bond-order (force field) gives hexagonal CdTe (strained +3% in shear between [11-20] and [1-100]) an E_strain of 1.511 meV atom⁻¹ and a shear stress τ of 0.473 GPa.
PET-OMAD-S (machine-learned potential) gives Mo₂CoB₂ (space group Immm) (biaxial ε∥ = +0.5%, (001) plane) an E_strain of 0.809 meV atom⁻¹ and a direction-averaged in-plane stress σip (positive for tension) of 2.571 GPa.
PET-MAD-S 1.6+D3(BJ) (machine-learned potential) predicts that Ag₂ZrCl₆ (space group R-3) (biaxial ε∥ = +1%, (0001) plane) has an E_strain of 0.565 meV atom⁻¹ and a direction-averaged in-plane stress σip (positive for tension) of 0.352 GPa.
Tersoff (force field) gives zincite (ZnO) (strained +1.5% in shear between [0001] and [11-20]) an E_strain of 0.359 meV atom⁻¹ and a shear stress τ of 0.630 GPa.
MACE-MPA-0+D3(BJ) (machine-learned potential) predicts that LiSr₂AgO₄ (space group P4/mmm) ([001] axis strained uniaxially by +3%) has an E_strain of 5.978 meV atom⁻¹ and a uniaxial tensile stress (negative in compression) of 4.536 GPa.
OFR2 predicts that MgZnTe₂ (space group Pmc2₁) (biaxial ε∥ = -2.4%, (100) plane) has an E_strain of 7.186 meV atom⁻¹ and a direction-averaged in-plane stress σip (positive for tension) of -1.733 GPa.
PET-OMat-S (machine-learned potential) gives wolframite InTaO4 (space group P2/c) (-0.5% biaxial strain in the (001) plane) an E_strain of 0.514 meV atom⁻¹ and a direction-averaged in-plane stress σip (positive for tension) of -1.318 GPa.
rev-vdW-DF2 predicts that orthorhombic SiS₂ ([100] axis strained uniaxially by -1.5%) has an E_strain of 0.128 meV atom⁻¹ and a uniaxial tensile stress (negative in compression) of -0.077 GPa.
PET-OMat-S (machine-learned potential) predicts that CsYIn₂I₄Br₂ (space group P1) (uniaxially strained by +2% along [001], zero transverse strain) has an E_strain of 0.753 meV atom⁻¹ and a uniaxial tensile stress (negative in compression) of 0.243 GPa.
r2SCAN+rVV10 predicts that 2H-WSe2 (space group P63/mmc) (+4.5% shear strain between [1-100] and [11-20]) has an E_strain of 10.46 meV atom⁻¹ and a shear stress τ of 3.591 GPa.
PET-MAD-S 1.6 (machine-learned potential) gives In₃Al₂P₃As₂ (space group Imm2) (+2% equibiaxial strain in (001), other strain components zero) an E_strain of 8.784 meV atom⁻¹ and a direction-averaged in-plane stress σip (positive for tension) of 2.761 GPa.
rev-vdW-DF2 gives h-BN (space group P63/mmc) (+1.2% biaxial strain in the (0001) plane) an E_strain of 8.257 meV atom⁻¹ and a direction-averaged in-plane stress σip (positive for tension) of 12.18 GPa.
PBEsol+D3 predicts that AgCu₂PS₄ (space group Pmn2₁) (biaxial ε∥ = -1.6%, (001) plane) has an E_strain of 4.285 meV atom⁻¹ and a direction-averaged in-plane stress σip (positive for tension) of -2.466 GPa.
SevenNet-0 (machine-learned potential) gives Ga₇AlN₅As₃ (space group P3m1) (-4.5% equibiaxial strain in (0001), other strain components zero) an E_strain of 30.64 meV atom⁻¹ and a direction-averaged in-plane stress σip (positive for tension) of -7.467 GPa.
PET-OMat-S (machine-learned potential) gives Ti₂Bi (space group I4/mmm) (biaxial ε∥ = +1%, (100) plane) an E_strain of 1.298 meV atom⁻¹ and a direction-averaged in-plane stress σip (positive for tension) of 1.041 GPa.
r2SCAN predicts that SrClBr (space group R-3m) (biaxial ε∥ = +1%, (11-20) plane) has an E_strain of 0.840 meV atom⁻¹ and a direction-averaged in-plane stress σip (positive for tension) of 0.423 GPa.
PBEsol predicts that InAlAsSb (space group Pmm2) (biaxial ε∥ = -1.2%, (100) plane) has an E_strain of 2.993 meV atom⁻¹ and a direction-averaged in-plane stress σip (positive for tension) of -1.319 GPa.
WC gives rhombohedral LaGaO₃ (biaxial ε∥ = +3.6%, (0001) plane) an E_strain of 33.18 meV atom⁻¹ and a direction-averaged in-plane stress σip (positive for tension) of 11.86 GPa.
PET-OMat-S (machine-learned potential) gives Ta₂NbV₃Mn₆ (space group Cmmm) (+3% equibiaxial strain in (010), other strain components zero) an E_strain of 33.60 meV atom⁻¹ and a direction-averaged in-plane stress σip (positive for tension) of 12.50 GPa.
PBEsol predicts that spinel CdIn₂O₄ (space group Fd-3m) ([001] axis strained uniaxially by +0.5%) has an E_strain of 0.090 meV atom⁻¹ and a uniaxial tensile stress (negative in compression) of 0.421 GPa.
PBEsol predicts that InGa5P5Sb (space group P3m1) (+1.2% biaxial strain in the (0001) plane) has an E_strain of 3.219 meV atom⁻¹ and a direction-averaged in-plane stress σip (positive for tension) of 1.894 GPa.
GFN1-xTB (tight binding) predicts that cubic BP (biaxial ε∥ = -2%, (110) plane) has an E_strain of 12.28 meV atom⁻¹ and a direction-averaged in-plane stress σip (positive for tension) of -8.474 GPa.
PBEsol predicts that Cs2OsO2F4 (space group C2/m) (-2.4% uniaxial strain along [001]) has an E_strain of 0.743 meV atom⁻¹ and a uniaxial tensile stress (negative in compression) of -0.547 GPa.
SevenNet-0 (machine-learned potential) gives hcp Au (space group P6₃/mmc) ([11-20] axis strained uniaxially by -0.5%) an E_strain of 0.046 meV atom⁻¹ and a uniaxial tensile stress (negative in compression) of -0.163 GPa.
r2SCAN predicts that Be₄Te₃Se (space group Amm2) (biaxial ε∥ = +1%, (010) plane) has an E_strain of 1.449 meV atom⁻¹ and a direction-averaged in-plane stress σip (positive for tension) of 1.031 GPa.
rigid-ion Morse (force field) predicts that Mg₂SiO₄ (space group Fd-3m) (-3.6% equibiaxial strain in (001), other strain components zero) has an E_strain of 37.77 meV atom⁻¹ and a direction-averaged in-plane stress σip (positive for tension) of -19.19 GPa.
PET-OMAD-S (machine-learned potential) predicts that MoSi2-type Au₂Al (+3% equibiaxial strain in (110), other strain components zero) has an E_strain of 25.63 meV atom⁻¹ and a direction-averaged in-plane stress σip (positive for tension) of 7.721 GPa.
HSE06 gives HfCu₂ (space group P6/mmm) (biaxial ε∥ = +2.25%, (0001) plane) (remark: doubtful) an E_strain of 13.65 meV atom⁻¹.
r2SCAN gives beta-Cu2HgI4 (space group I-42m) (-3% uniaxial strain along [001]) an E_strain of 1.441 meV atom⁻¹ and a uniaxial tensile stress (negative in compression) of -0.447 GPa.
PET-OMat-S (machine-learned potential) gives GaAl₂PAs₂ (space group I-4m2) (+3.6% equibiaxial strain in (001), other strain components zero) an E_strain of 26.88 meV atom⁻¹ and a direction-averaged in-plane stress σip (positive for tension) of 4.879 GPa.
r2SCAN predicts that Al₃Ga₂Sb₂As₃ (space group Cm) (+1% equibiaxial strain in (001), other strain components zero) has an E_strain of 2.428 meV atom⁻¹ and a direction-averaged in-plane stress σip (positive for tension) of 1.510 GPa.
AM05 gives InSnF5 (space group Immm) (-1.5% biaxial strain in the (001) plane) an E_strain of 3.122 meV atom⁻¹ and a direction-averaged in-plane stress σip (positive for tension) of -1.707 GPa.